First-principles data

crystal; symmetry; theory; result
Zn2SnO4; P4122; r2SCAN with spin–orbit coupling; "valence-band spin splitting Δv 3 meV; spin splitting of the conduction band 0.00 meV"
PdCaCl₆; P-31c; r2SCAN with spin–orbit coupling; "valence-band spin splitting Δv 0.00 meV; valence-band spin-splitting coefficient α 0.00 eV Å; spin splitting of the conduction band 0.00 meV; CB spin-splitting coefficient α 0.00 eV Å"
Au₂Cs₃Br₁₁; P2₁/c; r2SCAN with spin–orbit coupling; "valence-band spin splitting Δv 0.00 meV; valence-band spin-splitting coefficient α 0.00 eV Å; spin splitting of the conduction band 0.00 meV; CB spin-splitting coefficient α 0.00 eV Å"
TeO₃; Pnna; r2SCAN with spin–orbit coupling; "valence-band spin splitting Δv 0.00 meV; valence-band spin-splitting coefficient α 0.00 eV Å; spin splitting of the conduction band 0.00 meV; CB spin-splitting coefficient α 0.00 eV Å"
C₄H₁₀N₄O₂; C2/c; r2SCAN with spin–orbit coupling; "valence-band spin splitting Δv 0.00 meV; valence-band spin-splitting coefficient α 0.00 eV Å; spin splitting of the conduction band 0.00 meV; CB spin-splitting coefficient α 0.00 eV Å"
AlTl₄F₇; C2/m; r2SCAN with spin–orbit coupling; "valence-band spin splitting Δv 0.00 meV; valence-band spin-splitting coefficient α 0.00 eV Å; spin splitting of the conduction band 0.00 meV; CB spin-splitting coefficient α 0.00 eV Å"
Ba3CeAl2O8; P-3m1; r2SCAN with spin–orbit coupling; "valence-band spin splitting Δv 0.00 meV; valence-band spin-splitting coefficient α 0.00 eV Å; spin splitting of the conduction band 0.00 meV; CB spin-splitting coefficient α 0.00 eV Å"
ZrCaO₃; Pbam; r2SCAN with spin–orbit coupling; "valence-band spin splitting Δv 0.00 meV; valence-band spin-splitting coefficient α 0.00 eV Å; spin splitting of the conduction band 0.00 meV; CB spin-splitting coefficient α 0.00 eV Å"
HfH₂P₂O₆; P-3; r2SCAN with spin–orbit coupling; "valence-band spin splitting Δv 0.00 meV; valence-band spin-splitting coefficient α 0.00 eV Å; spin splitting of the conduction band 0.00 meV; CB spin-splitting coefficient α 0.00 eV Å"
SrSnSeS; Pmm2; r2SCAN with spin–orbit coupling; "valence-band spin splitting Δv 19 meV; spin splitting of the conduction band 160 meV"
Ba4N2BrCl; R-3m; r2SCAN with spin–orbit coupling; "valence-band spin splitting Δv 0.00 meV; valence-band spin-splitting coefficient α 0.00 eV Å; spin splitting of the conduction band 0.00 meV; CB spin-splitting coefficient α 0.00 eV Å"
C₁₈H₁₂N₂O₆; P-1; r2SCAN with spin–orbit coupling; "valence-band spin splitting Δv 0.00 meV; valence-band spin-splitting coefficient α 0.00 eV Å; spin splitting of the conduction band 0.00 meV; CB spin-splitting coefficient α 0.00 eV Å"
Rb₂In₂B₂P₄O₁₈H₂; P-1; r2SCAN with spin–orbit coupling; "valence-band spin splitting Δv 0.00 meV; valence-band spin-splitting coefficient α 0.00 eV Å; spin splitting of the conduction band 0.00 meV; CB spin-splitting coefficient α 0.00 eV Å"
C₁₆H₁₃NO₂; P-1; r2SCAN with spin–orbit coupling; "valence-band spin splitting Δv 0.00 meV; valence-band spin-splitting coefficient α 0.00 eV Å; spin splitting of the conduction band 0.00 meV; CB spin-splitting coefficient α 0.00 eV Å"
NaCeAgS3; P21/m; r2SCAN with spin–orbit coupling; "valence-band spin splitting Δv 0.00 meV; valence-band spin-splitting coefficient α 0.00 eV Å; spin splitting of the conduction band 0.00 meV; CB spin-splitting coefficient α 0.00 eV Å"
Mg₂BaF₈; C2/m; r2SCAN with spin–orbit coupling; "valence-band spin splitting Δv 0.00 meV; valence-band spin-splitting coefficient α 0.00 eV Å; spin splitting of the conduction band 0.00 meV; CB spin-splitting coefficient α 0.00 eV Å"